Calculations on Fe2Co3Sn (P-3m1) (on the lattice of Fe2Co3Ge) with vdW-DF-cx yield a DOS within ~0.2 eV of E_F of 1.258 states/eV per atom, a spin polarisation near the Fermi level of -72.02 % and a maximum site-projected spin moment of 2.684 μ_B. Calculations on TaVSn2 (I4mm) (at 1 GPa) with r2SCAN+rVV10+SOC yield a DOS within ~0.2 eV of E_F of 0.778 states/eV per atom and an average electron speed at the Fermi level of 3.120 10⁵ m/s.